First-principles data

1. V7N9 in No. 193, NSP calculation: DFT (r2SCAN) D_calc 5.46 g/cm3, atomisation energy per atom 5.73 eV/atom, Fermi-level density of states 0.66 per eV per atom